r2SCANh predicts that cubic ZnBe$_{3}$O$_{4}$ (P$\bar{4}$3m) has an E$_{f}$ of -2.5 eV/atom.

PBE gives orthorhombic NiBe$_{2}$ (Fddd) an E$_{f}$ of -0.3 eV/atom.